RuCuAl4 (R-3m), (11-20) surface, 6.1 Å film by GGA-PBE (remark: doubtful: it includes the strain energy of another functional's geometry) -> surface energy γ 1.4 J m⁻²